First-principles data

Task: estimate the MS2 result for CaNiGeH(100) (P4/nmm, No. 129) (slab thickness = 3.9 Å).
Answer: average DOS within approximately ±0.2 eV of the Fermi level 0.501 states/eV per atom

Q: What does DFT-PBEsol give for In5Sn(010) (C2/m, No. 12) (slab thickness = 5.1 Å)?
A: The average DOS within approximately ±0.2 eV of the Fermi level is 0.498 states/eV per atom.

Q: What does DFT-PBEsol give for Zr2AlN(10-10) (P63/mmc, No. 194) (slab thickness = 8.5 Å)?
A: The WF is 3.39 eV.

Q: What does MACE-MPA-0 (machine-learned potential) give for TiTaNbC3 (Imm2, No. 44)?
A: The lowest zone-center optical phonon frequency (negative if imaginary) is 143.3 cm⁻¹.

Task: estimate the DFT-PBEsol result for In3Al2GaN6 (Cm, No. 8).
Answer: ρ_calc 5.854 g/cm³, average nearest-neighbor distance 1.958 Å, lattice parameter a 5.745 Å, b-axis lattice constant 9.952 Å, lattice parameter c 5.804 Å and β angle of the conventional unit cell 109.3 °

Q: What does BLYP give for Cu6In3AlGa2O12 (P-31m, No. 162)?
A: The mixing energy relative to Cu2InGaO4 and Cu2InAlO4 in the P-3m1 structure is -1.036 meV/atom.

Q: What does GFN1-xTB (tight binding) give for Si7C (P-4m2)?
A: The average DOS within approximately ±0.4 eV of the Fermi level is 0.078 states/eV per atom.

Q: What does PET-MAD-S 1.6+D3(BJ) (machine-learned potential) give for Se2S (C2, No. 5) (remark: doubtful: it relaxed to a cell whose proportions differ from the given one's by over 8%)?
A: The cell volume per atom is 27.1 Å³ per atom.

Task: estimate the DFT-PBEsol result for a sheet of In2Ga4SeS5 (remark: doubtful).
Answer: electron affinity χ 4.45 eV

Task: estimate the WC result for N substituting for Si in hexagonal diamond Si (P63/mmc) (under -1.5% of biaxial strain in the (0001) plane, 25% N).
Answer: theoretical energy gap between occupied and unoccupied states 0.000 eV

Q: What does rev-vdW-DF2 give for a lead substitutional on bismuth (PbBi) in GeBi2Te4 (R-3m, No. 166) (1-in-8 replacement)?
A: The substitution energy E_sub is 0.07 eV.

Task: estimate the DFT-PBEsol result for CsBaI3 (Pnma, No. 62).
Answer: cell volume per atom 47.9 Å³ per atom